DFT results

CH3C(CH)NCHCH on (010)-oriented NiSi with a mixed Ni/Si terminating layer (crystal axes chosen so that b < a < c) was studied in RPBE//rev-vdW-DF2 (remark: the same calculation in rev-vdW-DF2 missed its lab check), where its formation energy taking CH4(g), NH3(g) and H2(g) as reference states equals 6.20 eV.

atomic H adsorbed on Si-terminated tetragonal MoSi2(112) precovered with 12.1 O per nm² (1.24 nm² cell) was studied in r²SCAN+rVV10//rev-vdW-DF2 (remark: the same calculation in rev-vdW-DF2 missed its lab check on clean surfaces; the surface itself rearranges; the layer has a lower arrangement that the search missed; may include a further rebuilding of the surface), where its formation energy referenced to gas-phase H2 equals -0.61 eV and its E_ads − E_ads(clean surface), positive if weaker equals 0.02 eV.